compound  symmetry  theory  remark  elastic stiffness c44 [GPa]  νH  polycrystalline P-wave velocity [km s⁻¹]  polycrystalline transverse sound velocity [km s⁻¹]  Debye temperature derived from elastic moduli [K]
Au2SnSb  R-3m  PET-OMat-S (machine-learned potential)  doubtful: it relaxed to a cell whose proportions differ from the given one's by over 8%  35.64  0.394  2.861  1.196  140.1